formula & symmetry & case & theory & remark & result \\
\hline
ZrIrCu & Cmcm & - & PBEsol & - & electronic density of states near the Fermi level (within about 0.2 eV) 0.598 states/eV per atom; VRH shear modulus G 68.31 GPa; Hill Young's modulus E$_{H}$ 183.3 GPa; polycrystalline Poisson's ratio ν (Hill average) 0.342; longitudinal wave speed c$_{L}$ in a polycrystal 4.870 km s⁻¹; polycrystalline shear wave velocity 2.387 km s⁻¹ \\
ordered Sn$_{0.3125}$Ge$_{0.3125}$Si$_{0.375}$ & #1 & neutral missing Ge atom (site 2 of 5), relative to the pure elements, supercell of 32 atoms & PBEsol & doubtful & E$_{form}$ 0.67 eV \\
Pd & - & substitutional Ta impurity, 3.7% Ta substitution & PBEsol & - & electronic density of states near the Fermi level (within about 0.4 eV) 1.385 states/eV per atom \\
Pd$_{3}$Sr$_{2}$AsP$_{2}$ & #71 & neutral As self-interstitial, 32-atom supercell & rev-vdW-DF2 & - & electronic density of states near the Fermi level (within about 0.4 eV) 0.361 states/eV per atom \\